low-density a-InGaZnO4 (ρ = 5.24 g/cm³), Ga atom (bonded to 4 O; 3.26 Å from the defect) at interstitial H (charge -1; as a hydroxyl; nearest metals Ga at 2.6 Å, In at 2.7 Å, In at 2.7 Å, In at 2.9 Å and Zn at 3.0 Å) by LAK on r²SCAN geometries (remark: such values missed their lab check; a learned potential made the glass; metals trap two of the electrons, and in HSE06 such forms are almost never as stable as charge +1; includes a lasting rearrangement of the glass) -> nuclear quadrupole coupling constant C_Q of ⁷¹Ga 13.2 MHz